First-principles data

ZnCdSSe (space group No. 156), Br_Se defect, 1/9 substitution / PBEsol+D3(BJ) (remark: doubtful: it includes the strain energy of another functional's geometry) / substitution energy E_sub: 0.5 eV